At the MEAM (force field) level, V$_{2}$Ni$_{13}$ (space group P$\bar{1}$, No. 2) shows a shear modulus (VRH average) of 92.90 GPa, a VRH-averaged elastic modulus E of 239.2 GPa, a Poisson's ratio (Voigt–Reuss–Hill average) of 0.287, a longitudinal sound speed in the polycrystalline material of 6.128 km/s, a polycrystalline transverse sound velocity of 3.348 km/s and an elastic-constant Debye temperature T$_{D}$ of 491.7 K.

According to rVV10, TiMoSe3Te (space group P3m1) has a D(E) averaged from about 0.4 eV below to about 0.4 eV above E$_{F}$ of 0.422 states/eV per atom.

At the r²SCAN level, the ScGeTaO$_{6}$ (100) surface (space group P4$_{2}$nm, No. 102) (film 9.3 angstroms in thickness) shows a surface energy per unit area of 1.20 J m⁻².

At the GGA-PBEsol level, a Nb substitutional on Ti in AlB2-type titanium diboride (6.25% Nb doping) shows a D(E) averaged from about 0.4 eV below to about 0.4 eV above E$_{F}$ of 0.159 states/eV per atom.

At the r2SCAN+SOC level, a neutral vacant Nb site in NbVB (space group I4/mmm, No. 139) (30-atom simulation cell) shows a D(E) averaged from about 0.4 eV below to about 0.4 eV above E$_{F}$ of 0.482 states/eV per atom.

According to GGA-PBEsol, the (10-10) surface of PdAg3 (space group P63/mmc) (9.8 Å film) has a calculated VBM–CBM gap of 0.00 eV.

According to HSE, the BaCuAlSi$_{2}$ (100) surface (space group I$\bar{4}$m2, No. 119) (film 6.5 angstroms in thickness) has a calculated VBM–CBM gap of 0.00 eV.

According to rVV10, a free-standing 2D crystal of V$_{2}$Sn$_{3}$S$_{10}$ (space group C2/m, No. 12) (1L) has a net spin moment of 0.13 Bohr magnetons per atom.

At the GGA-PBEsol level, a Ti substitutional on Hf in HfIrAl$_{5}$ (space group P4/mmm, No. 123) (sublattice concentration 1/4) shows a D(E) averaged from about 0.4 eV below to about 0.4 eV above E$_{F}$ of 0.367 states/eV per atom.

At the HSE12s level, titanium aluminum carbide 312 (space group P6$_{3}$/mmc, No. 194) shows a D(E) averaged from about 0.4 eV below to about 0.4 eV above E$_{F}$ of 0.241 states/eV per atom.

According to r²SCAN, a neutral vacant Ca site in CaRh$_{2}$B$_{2}$ (space group Fddd, No. 70) (30-atom simulation cell) has a D(E) averaged from about 0.4 eV below to about 0.4 eV above E$_{F}$ of 0.205 states/eV per atom.

At the HSE level, the Sc$_{3}$Pt$_{2}$Ag$_{3}$ (10$\bar{1}$0) surface (space group P$\bar{6}$2m, No. 189) (film 6.3 angstroms in thickness) (remark: doubtful) shows a D(E) averaged from about 0.2 eV below to about 0.2 eV above E$_{F}$ of 0.534 states/eV per atom.

At the r²SCAN level, a Mn substitutional on Rh in RhIrAl$_{4}$ (space group P4/mmm, No. 123) (sublattice concentration 1/4) shows an a-axis lattice constant of 4.269 angstrom, a c-axis lattice parameter of 5.532 angstrom, an average of the 10 shortest interatomic distances from the doping site of 2.572 angstrom and a relative variation of the volume per atom of 0.056 %.

According to PET-OMAD-S (machine-learned potential), CaCu$_{2}$Pd$_{2}$Zn$_{2}$ (space group Imm2, No. 44) has a shear modulus (VRH average) of 36.73 GPa, a VRH-averaged elastic modulus E of 99.10 GPa, a highest Γ-point phonon frequency of the simulation cell of 259.2 1/cm, an excess enthalpy over a mechanical mixture of I4/mmm CaCu$_{4}$Zn$_{2}$ and I4/mmm CaPd$_{4}$Zn$_{2}$ of -46.30 meV per atom, a Poisson's ratio (Voigt–Reuss–Hill average) of 0.349 and a longitudinal sound speed in the polycrystalline material of 4.449 km/s.

According to PET-MAD-S 1.6 (machine-learned potential), Hf$_{2}$ZrIn$_{4}$ (space group P4/mbm, No. 127) has a stiffness matrix element C44 of 37.82 GPa, a highest Γ-point phonon frequency of the simulation cell of 183.2 1/cm, an excess enthalpy over a mechanical mixture of P4/mbm Hf$_{3}$In$_{4}$ and P4/mbm Zr$_{3}$In$_{4}$ of 6.296 meV per atom, a Poisson's ratio (Voigt–Reuss–Hill average) of 0.269, a longitudinal sound speed in the polycrystalline material of 3.919 km/s and a polycrystalline transverse sound velocity of 2.204 km/s.

At the HSE level, a Pb substitutional on Ga (site 1 of 2) in InGaAlP$_{3}$ (space group Pm, No. 6) (sublattice concentration 1/4) (remark: doubtful) shows a calculated max. energy gap near E$_{F}$ of 0.713 eV, a net spin magnetic moment per cell of 0.000 Bohr magnetons and a max. atomic spin moment m$_{s}$ of 0.000 Bohr magnetons.

At the MACE-MPA-0 (machine-learned potential) level, TiTaO$_{4}$ (space group P2$_{1}$/c, No. 14) shows a bulk modulus B of 191 GPa.

According to DD-r2SCANH, Sc2MoO6 (space group I-42m) has a calculated VBM–CBM gap of 5.34 eV.

According to r²SCAN, a Sn substitutional on Mn in L12 MnNi$_{3}$ (space group Pm$\bar{3}$m, No. 221) (25% Sn doping) has an a-axis lattice constant of 3.587 angstrom, an average of the 12 shortest interatomic distances from the doping site of 2.579 angstrom and a relative variation of the volume per atom of 3.287 %.

At the r²SCAN level, Zr3Co8Ni (space group Cm) shows a D(E) averaged from about 0.4 eV below to about 0.4 eV above E$_{F}$ of 1.009 states/eV per atom, a DOS spin polarization near E$_{F}$ of -48.23 % and a max. atomic spin moment m$_{s}$ of 1.762 Bohr magnetons.

According to GGA-PBEsol, Ga substituting for Be in NaLiBe2P2 (space group P-3m1) (1 in 8) has a substitutional energy of 1.08 eV.

At the OFR2 level, a C substitutional on N (next to 3 Hf and 3 Sc) in Sc$_{2}$HfN$_{3}$ (space group P$\bar{3}$m1, No. 164) (sublattice concentration 1/12) (remark: doubtful: it includes the strain energy of another functional's geometry) shows a substitutional energy of 2.16 eV.

According to MS0, the V$_{2}$MoCr (110) surface (space group Fm$\bar{3}$m, No. 225) (film 12.6 angstroms in thickness) has a D(E) averaged from about 0.2 eV below to about 0.2 eV above E$_{F}$ of 1.007 states/eV per atom.

According to r²SCAN, the (11-20) surface of CoCu5Sn6 (space group R-3) (7.0 Å film) has a work function of 4.30 eV.

According to GGA-PBEsol, the Ru$_{3}$PtNi$_{2}$ (100) surface (space group Pmma, No. 51) (film 5.6 angstroms in thickness) has a D(E) averaged from about 0.2 eV below to about 0.2 eV above E$_{F}$ of 1.598 states/eV per atom.

According to GGA-PBEsol, a Bi substitutional on Cu in orthorhombic copper germanium selenide (sublattice concentration 1/10) (remark: doubtful: it relaxed to a cell whose proportions differ from the given one's by over 8%) has a D(E) averaged from about 0.4 eV below to about 0.4 eV above E$_{F}$ of 0.230 states/eV per atom.

According to GGA-PBEsol, MgHgS2 (space group Cm) has a minimum interatomic distance of 2.390 angstrom.

At the vdW-DF3-opt1 level, a neutral vacant Ti site in Mg$_{2}$TiRh$_{4}$In (space group P4/mmm, No. 123) (supercell size: 32 atoms, reference: pure elements) (remark: doubtful: it includes the strain energy of another functional's geometry) shows a formation enthalpy of 4.67 eV.

At the HISS level, In substituting for Al in W2MoAl (space group P42/mmc) (1 in 8) shows a D(E) averaged from about 0.4 eV below to about 0.4 eV above E$_{F}$ of 0.313 states/eV per atom.

At the HSE level, a neutral C vacancy in Hf6CN5 (space group R-3) (48-atom cell, from the pure elements) (remark: doubtful: it includes the strain energy of another functional's geometry) shows a formation enthalpy of 1.92 eV.

According to r²SCAN, a neutral Cu vacancy (next to 4 Co and 5 Ti) in Ti3MoCo2Cu2 (space group P4mm) (32-atom cell) has a D(E) averaged from about 0.4 eV below to about 0.4 eV above E$_{F}$ of 0.734 states/eV per atom.

At the r2SCAN+SOC level, a neutral vacant Cu site in Hf$_{3}$Cu$_{2}$Zn$_{3}$ (space group P$\bar{6}$2m, No. 189) (supercell size: 24 atoms, reference: pure elements) (remark: doubtful: it includes the strain energy of another functional's geometry) shows a formation enthalpy of 0.99 eV.